Task: estimate the PBE0-D3(BJ)//ωB97X-D3(BJ) result for the gas-phase dissociation Pt(MeCp)Me2 → Pt(MeCp)Me + CH3 (remark: not checked against measurements; a ground state's spin is unsure).
Answer: D_0 2.54 eV

Q: What does DFT-LDA give for GaN (wurtzite), Y content 8.33% of cation sites ((0001) film, -1% biaxial strain, one Ga44Y4N48 SQS) (remark: the same calculation in HSE06 missed its lab check)?
A: The calculated energy gap (counting any defect levels) is 2.18 eV.

Q: What does r²SCAN + T-matrix and Boltzmann transport give for substitutional titanium (Ti_Ge) in Ge (neutral, defect concentration 1 × 10²⁰ cm⁻³) (remark: this method missed its lab check)?
A: The reduction in lattice thermal conductivity at 300 K is 43 % and the increase in thermal resistivity at 300 K is 12 m K/kW.

Task: estimate the HISS result for chlorine incorporated in place of oxygen in an amorphous oxide of In, Ga and Zn in the atomic ratio 1:2:1 (at an O site originally bonded to Ga at 1.84 Å, Zn at 1.88 Å, Ga at 1.88 Å) (remark: a learned potential made the glass; not checked against measurements; one site in one model; may include the glass's own relaxation; the ion has left its site, so it's more like an interstitial near a neutral vacancy; includes a lasting rearrangement of the glass).
Answer: transition level ε(+1/-1) measured down from the CBM -0.75 eV

Task: estimate the r2SCAN meta-GGA result for GaP (space group F-43m) (tensile axis ∥ [100], all other σ_ij = 0).
Answer: lateral strain normal to both the tensile axis and [010] at 1% elongation -0.3 %, lateral strain normal to both the tensile axis and [010] at 2.5% elongation -0.7 %, lateral strain normal to both the tensile axis and [010] at 5% elongation -1.3 %, lateral strain normal to both the tensile axis and [010] at 7.5% elongation -1.9 %, lateral strain normal to both the tensile axis and [010] at 10% elongation -2.4 % and lateral strain normal to both the tensile axis and [010] at 12.5% elongation -2.8 %

Task: estimate the r²SCAN on HSE06 geometries result for a silicon–oxygen defect pair (Si_Ga–O_i) in monoclinic Ga2O3 (charge 0, spin 1/2, on the Ga site with 4 O at a mean 1.84 Å, about C1 symmetry, nucleus: Ga with 6 O at 1.93 to 2.10 Å, 2.49 Å from the atom with the most spin) (remark: this charge is never the stable one; the isotropic part lacks core polarization; in a test radical the isotropic part was over 25% off the all-electron value).
Answer: gallium-69 contact hyperfine constant -30.6 MHz and b(⁶⁹Ga) (axial hf term, A∥ = a + 2b) -1.27 MHz

Q: What does GGA-PBEsol give for the band of the Ge-F stretch of F bonded to Ge (6 modes per cell) on fluorinated rutile GeO2(110), with 5.6 terminal F and 5.6 bridging F per nm² (1.1 nm² cell) (remark: not checked against measurements; rough, from few k-points)?
A: The sum of the two in-plane components of the infrared intensity per cell is 0.0 km/mol.

Q: What does r2SCAN meta-GGA give for TaN (space group Fm-3m) (tensile axis ∥ [110], all other σ_ij = 0) (remark: not checked against measurements; in r2SCAN the structure is unstable, or nearly so, even before it's strained; earlier instabilities weren't tested)?
A: The engineering tensile strain at peak stress is 6.9 %.

Q: What does r²SCAN+rVV10 give for a surface Ir atom (bonded to 9 Ir, and to C of the adsorbate; 0.1 Å above the adsorbate-free surface's top heavy atom) beside the adsorbed product of the step InMe3 → InMe2* + Me* on bare (111)-oriented iridium surface (surface coverage 0.98 nm⁻²) (remark: the product may have lower forms)?
A: The Ir-Ir bond length (min) is 2.71 Å, the longest Ir-Ir bond distance is 2.78 Å and the distance from surface Ir to the bonded C atom of the adsorbate is 2.11 Å.

Task: estimate the B2GP-PLYP-D3(BJ)//ωB97X-D3(BJ) result for the electron-induced heterolytic cleavage TiOBr2 → TiBr2⁺ + O⁻ in the gas phase (remark: not checked against measurements).
Answer: 0 K thermochemical limit for the reaction 13.43 eV

Q: What does rev-vdW-DF2 give for Si2H6(ads) on TiSi2(111) (C54 phase, Si termination) with a precoverage of 8.8 Si/nm² (cell cross-section 1.36 nm^2) (remark: this method missed its lab check on clean surfaces; an adsorbed state may be short-lived; it binds differently on the clean surface)?
A: The change in adsorbate binding energy from the clean surface (positive = weakened, negative = strengthened) is 0.21 eV.

Q: What does optB86b-vdW on r²SCAN geometries give for Al migration by the vacancy mechanism in MoSi2 (space group I4/mmm) (on Si's site, paired with a vacancy of Si) (remark: not checked against measurements; activation energies built on it missed their lab check)?
A: The activation energy for migration within the (001) plane is 0.51 eV, the upper limit on the migration energy for diffusion in all three dimensions is 1.63 eV and the peak energy of the highest impurity–vacancy exchange step, measured from the most strongly bound impurity–vacancy pair is 0.44 eV.

Q: What does PBE0-D3(BJ) give for gaseous SnCl3(NMe2)?
A: The shortest Sn-Cl bond length (center to ligand) is 2.301 Å, the max. Sn-Cl bond length (central atom to ligand) is 2.319 Å, the r(Sn-N) between the central atom and the ligand is 1.996 Å, the intrinsic atomic orbital (IAO) charge of the central Sn atom is 1.35 e and the q_Bader(Sn), central atom is 2.08 e.

Q: What does rev-vdW-DF2 give for the reaction Cu(hfac)(vtms)* → Cu(vtms)* + hfac* on Al-terminated θ-CuAl2(001) precovered with 21.9 Cu per nm² (1.83 nm² cell, hfac: hexafluoroacetylacetonate, vtms: vinyltrimethylsilane, SiC5H12) (remark: the saddle has no imaginary mode on a rigid slab; the surface itself rearranges; counts from the reactant's rearranged layer; the layer is metastable)?
A: The d_TS(Cu-O), breaking bond is 2.87 Å, the net Bader charge on the adsorbate in the activated complex is -0.61 e and the zero-point energy contribution to the forward activation barrier is 0.01 eV.

Task: estimate the detailed balance with unit sticking on rev-vdW-DF2 result for AlCpI2 adsorbed on Al/Ni-terminated NiAl(110) (remark: this method missed its lab check on binding energies; some starts fell apart, so it may be short-lived).
Answer: log10 k_des(200 °C) in s⁻¹ -2.6, log10 k_des(300 °C) in s⁻¹ 0.8 and log10 k_des(400 °C) in s⁻¹ 3.2

Q: What does r²SCAN + spin-orbit coupling give for MoSi2-type Ti2Pd (space group I4/mmm) (r2SCAN structure)?
A: The mean Fermi velocity v_F is 4.80 ×10⁵ m/s.

Q: What does PBE0-D3(BJ)/SMD//B3LYP-D4 with no outer waters give for the aqueous conversion of [RuO2F3(H2O)]⁻ (distorted octahedral, triplet) to [RuO2F3]⁻ (trigonal bipyramidal, triplet) (equation balanced using liquid H2O) (remark: not checked against measurements)?
A: The standard Gibbs free energy change at 25 °C is -16.7 kJ mol⁻¹.

Task: estimate the r²SCAN-D4//ωB97X-D3(BJ) result for the product complex of the gas-phase reaction Si(OCH3)3(CH2CH2CH3) + Si(OH)2(OSiH3)2 → Si(OCH3)2(CH2CH2CH3)(OSi(OH)(OSiH3)2) + CH3OH (singlet; second reactant: a molecular model of a geminal silanol; surface modeled: silica) (remark: not checked against measurements).
Answer: enthalpy relative to the separated reactants at 298 K -76.0 kJ mol⁻¹

Q: What does r²SCAN+rVV10 give for a C atom (bonded to 3 H and C; one of 3 alike) of intact adsorbed NEt3 on a-HfO2 functionalized with OH at 6.7 groups/nm² (surface coverage 0.84 nm⁻²) (remark: one small patch, and a learned potential made the glass)?
A: The d(C–H) is 1.09 Å, the bond distance R(C–C) is 1.52 Å and the height z (z = 0 at the top heavy atom of the adsorbate-free surface) is 0.4 Å.

Task: estimate the LAK ΔSCF on r²SCAN geometries result for a W atom (bonded to 2 O at 2.08 to 2.22 Å and 8 W at 2.67 to 3.26 Å; in the electrode's outer plane) in a stack of monoclinic HfO2(010) between W(110) electrodes (remark: atoms' shifts narrowly missed their lab check; one small model of the interface).
Answer: W 4f7/2 BE (vs. E_F, calibrated to one measured line) 31.23 eV and W 4f BE shift vs. the electrode-interior average 0.16 eV

Q: What does B2GP-PLYP-D3(BJ)//ωB97X-D3(BJ) give for gaseous NiOI (name: iodooxonickel) (remark: not checked against measurements)?
A: The electron affinity (adiabatic) is 3.74 eV.

Task: estimate the rev-vdW-DF2 result for BH2OC(CH3)(CHC(CH3)(O)) on Co(0001).
Answer: ΔZPE_ads -0.15 eV, net adsorbate charge (Bader partitioning of the electron density) -1.10 e, ΔΦ_ads at an area of 0.85 nm² per adsorbate -0.96 eV and highest adsorbate normal-mode frequency (harmonic approximation) 3070 cm^-1

Task: estimate the GGA-PBEsol result for t-HfO2:Ca (P42/nmc) with 6.25% Ca on the cation sublattice and 3.12% charge-compensating V_O on the O sublattice (relaxed lattice parameters and positions (zero stress), one Hf30Ca2O62 SQS, no configurational averaging) (remark: not checked against measurements; the tetragonal cell is distorted, and is tetragonal only on average).
Answer: pseudocubic lattice parameter, shortest axis 5.087 Å, intermediate pseudocubic lattice parameter 5.088 Å and maximum pseudocubic lattice parameter 5.127 Å

Task: estimate the r²SCAN-D4//ωB97X-D3(BJ) result for the gas-phase dissociative electron attachment e⁻ + AuMe(CNMe) → AuMe⁻ + CNMe (CNMe: methyl isocyanide) (remark: not checked against measurements).
Answer: 0 K thermochemical limit for the reaction 1.32 eV